At the r2SCAN+rVV10 level, SrCa2SnN in P4/mmm shows a formation energy from the elements of -0.9 eV/atom.
According to r2SCAN+rVV10, CsSrDyCl6 in P312 has a me* in the ab plane of 3.9 m₀ and an electron effective mass along the c axis of 5.6 m₀.
At the r2SCAN+SOC level, 3R-MoTe2 shows a valence-band spin splitting of 0.00 meV and a CB spin splitting of 21 meV.
According to r2SCAN shifted to the HSE06 gap+SOC, CsK2I3 in Immm has a refractive index na at 589 nm of 1.75, a refractive index along the b axis at 589 nm of 1.76 and a refractive index for 589 nm light polarised parallel to the c-axis of 1.76.
According to r2SCAN+rVV10, C12H11N5O in P21 has a C 2p orbital occupancy per atom of 2.6, a centre of gravity of the occupied C 2p states with respect to the top of the valence band of -5.39 eV, a H 1s orbital occupancy per atom of 0.6, a centre of gravity of the occupied H 1s states with respect to the top of the valence band of -6.45 eV, an O 2p orbital occupancy per atom of 4.0 and a centre of gravity of the occupied O 2p states with respect to the top of the valence band of -5.09 eV.
At the DFT (r2SCAN) level, Sc4CuAu2Ga in R-3m shows a dNN(Sc–Cu) of 2.85 Å, a dNN(Sc–Au) of 2.86 Å and a dNN(Sc–Ga) of 2.91 Å.
According to DFT (r2SCAN), LiTaO3 in Cmcm has a mean Bader charge on lithium atoms of 0.92 e, a mean Bader charge on tantalum atoms of 3.06 e and a mean Bader charge on oxygen atoms of -1.33 e.
According to DFT (r2SCAN), NaSi6 in Cmcm, orthorhombic has a calculated band gap Eg of 0.0 eV.